Simulation summary

perovskite modification of GdScO3, biaxially strained (110) film, ε = +2%, Pnma structure, pseudocubic axes apc ≤ bpc / r²SCAN+rVV10 (remark: not checked against measurements) / lattice constant a: 3.930 Å / lattice constant b: 3.930 Å / lattice constant c: 4.028 Å / volume per formula unit: 62.15 Å³ / mean bond angle at the anions that join octahedra: 141.1 degrees / largest deviation of a cell angle from 90°: 2.9 degrees
zinc-doped InAlP2 (P-4m2) containing 6.8×10²⁰ cm⁻³ of substitutional Zn_In (6.25% of that sublattice), ordered alloy supercell, periodic charge-neutral doping, pristine r2SCAN lattice constants, SOC not included / LAK on r²SCAN geometries (remark: the same calculation in HSE06 missed its lab check) / optical effective mass (undoped host with as many holes in rigid bands): 0.700 m_e / unscreened plasma energy (undoped host with as many holes in rigid bands): 1.16 eV
Al(dmap)(CH3) adsorbed on Al/Ni-terminated NiAl(110) precovered with 3.2 Al(CH3) per nm², 0.94 nm² cell, dmap: 1-dimethylamino-2-propoxide / rev-vdW-DF2 (remark: this method missed its lab check on clean surfaces) / formation energy (against Al(s), CH4(g), H2O(g), NH3(g) and H2(g)): 1.99 eV / change in adsorption energy from the clean surface (positive if weaker): 0.10 eV
monoclinic HfO2 [P2_1/c], (Zr_Hf–Zr_Hf) defect complex, charge -1, spin 1/2, about C1 symmetry, nucleus: Hf with 7 O at 2.04 to 2.26 Å, 3.56 Å from the atom with the most spin / HSE (remark: hardly checked against measurements for such a metal; the isotropic part lacks core polarization) / principal ¹⁷⁷Hf hyperfine value (smallest in size): 8.45 MHz / principal ¹⁷⁷Hf hyperfine value (middle in size): 9.23 MHz / principal ¹⁷⁷Hf hyperfine value (largest in size): 9.57 MHz
C [Fd-3m], (N_C–V_C) defect complex, charge 0, spin 1/2, about Cs symmetry, nucleus: C with 4 C at 1.53 to 1.55 Å, 2.42 Å from the atom with the most spin, mean of 2 alike, the higher in isotropic coupling's size of 2 such / HSE (remark: may be spin-contaminated) / isotropic ¹³C hyperfine coupling a: 33.8 MHz / axial ¹³C hyperfine coupling b (A∥ = a + 2b): 4.89 MHz / net spin on the atom (in its Voronoi cell): 0.038 electrons / net s spin on the atom (in its PAW sphere): 0.005 electrons / net p spin on the atom (in its PAW sphere): 0.025 electrons
Ru(10-10) with a terrace F coverage of 1.1 nm⁻², etch step *RuO3 + *F → RuO3F(g) (the Ru is an adatom, and takes F from the terrace), 0.92 nm² supercell / RPBE//r²SCAN+rVV10 (remark: not checked against measurements; its electronic state is in doubt; r2SCAN+rVV10's magnetism here may be an artefact; the initial surface has a lower form; the open-shell product is less sure) / reaction energy (to the separated products): 5.31 eV
zinc-blende GaAs [F-43m], (Si_Ga–V_As) defect complex, minimum-energy configuration at every charge state / HSE / lowest principal value of the elastic dipole (positive if it expands the crystal) (charge 0): -17.6 eV / middle principal value of the elastic dipole (positive if it expands the crystal) (charge 0): -6.5 eV / highest principal value of the elastic dipole (positive if it expands the crystal) (charge 0): 0.8 eV
amorphous indium-zinc oxide (5:1 In:Zn), In atom (bonded to 5 O at 2.09 to 2.39 Å), pristine structure from quench run 3 / r²SCAN with semicore states (remark: such values missed their lab check, which had only other elements; a learned potential made the glass) / quadrupole coupling C_Q of ¹¹⁵In: -105 MHz
free-standing wz-GaN(10-10) (bulk space group P6_3mc, thickness of 6 cation layers), unpassivated slab, 2×1 in-plane supercell, 1 In in place of Ga per 33 Å², dopants in the second cation plane / r²SCAN+rVV10 (remark: not checked against measurements) / solution energy (taking up wurtzite InN and giving off wurtzite GaN): 0.267 eV per In / change on doping in the vacuum-level step (face near the dopants minus far face): -0.18 eV
InSe monolayer, free-standing, with one top-side Se point vacancy and one Sr atom / RPBE on r²SCAN+rVV10 geometries (remark: the same calculation in r2SCAN+rVV10 missed its lab check; a lower state that displaces an atom of the sheet isn't counted) / binding energy (at its deepest site, against the free atom, positive if bound): 2.37 eV / energy relative to an adatom on the pristine sheet (at its deepest site): -1.46 eV
interstitial H near the Al2O3/In0.5Ga0.5As(110) interface, 0.2 Å into the amorphous Al2O3 from interface 2, the lower (110) face of In0.5Ga0.5As against Al2O3, bonded to 1 As at charge +1, bonded to 1 Al + 1 Ga at charge -1 / HSE (remark: one site in one model; a metastable level; includes a wider rearrangement of the stack; the H stays a proton, with its electrons on the stack's own atoms; this method missed its lab check) / transition level above valence band of In0.5Ga0.5As (0/-1): 0.02 eV / transition level below conduction band of In0.5Ga0.5As (0/-1): 0.50 eV / transition level above valence band of amorphous Al2O3 (0/-1): 3.30 eV / transition level below conduction band of amorphous Al2O3 (0/-1): 2.13 eV
a-InGaZnO4 (cooled at 270 K/ps) with interstitial H, N = 168 atoms, sample 7, EF − E_CBM = 0, with respect to ½H2 / r²SCAN (remark: a learned potential made the glass; the activation energy is too high, to judge by measurements) / lowest formation energy plus long-range migration barrier (charge +1): 0.09 eV
diffusion of N along the Σ11 (113)[1-10] symmetric tilt GB in fcc Ag / GGA-PBEsol (remark: the same calculation in r2SCAN missed its lab check) / migration barrier of the interstitial N (along [1-10]): 0.79 eV / migration barrier of the interstitial N (along [33-2]): 0.94 eV
Al7BN8 [Cm], Ta_i, ordered alloy / r²SCAN with HSE06 band edges (remark: a lower state may be missing; the guest may have taken a host atom's site; spin-orbit coupling matters here, and is left out; less sure for a partly filled d or f shell; the host's gap may be too narrow) / transition level above valence band (+2/0): 2.90 eV / transition level below conduction band (+2/0): 2.18 eV
β-Si3N4, Ir_Si, charge -1, spin 1, about Cs symmetry, nucleus: Si with 4 N at 1.66 to 1.75 Å, 3.06 Å from the atom with the most spin, mean of 2 alike / PBEsol on HSE06 geometries (remark: the ground state is unsure) / net spin on the atom (in its Voronoi cell): 0.020 electrons
Pd at one Si site 4.5 Å deep in the Si-terminated hexagonal MoSi2(10-11) slab / rev-vdW-DF2 / height of Pd above the clean surface's top atoms: -4.53 Å / displacement of Pd from the lattice site: 0.03 Å / distance from Pd to the nearest Si: 2.49 Å / distance from Pd to the nearest Mo: 2.68 Å / Bader charge of Pd: -0.75 e / largest displacement of a host atom: 0.17 Å